HSE06-D3(BJ)//r2SCAN+rVV10 predicts that the reaction BCl3 → BCl2* + Cl* on p(2×2) asymmetric-dimer structure of clean Si0.5Ge0.5(100) (lateral cell area: 1.22 nm²) (remark: not checked against measurements; one random arrangement of the alloy) has a reaction energy with the products still adsorbed, referenced to the separated reactants of -2.05 eV.

r2SCAN+rVV10 predicts that an inhibitor layer of butanal (bound by butanal → C4H7O* + ½ H2) on clean molybdenum (110) surface (lateral cell area: 1.54 nm²) (remark: this method missed its lab check on layers' densities and losses) has a ΔE per molecule added, θ = 0 → 0.7 nm⁻² of -2.38 eV, a ΔE per molecule added, θ = 0.7 → 1.3 nm⁻² of -2.35 eV, a ΔE per molecule added, θ = 1.3 → 2 nm⁻² of -2.38 eV, a ΔE per molecule added, θ = 2 → 2.6 nm⁻² of -2.37 eV, a ΔE per molecule added, θ = 2.6 → 3.9 nm⁻² of -1.56 eV and a ΔE per molecule added, θ = 3.9 → 4.6 nm⁻² of -0.57 eV.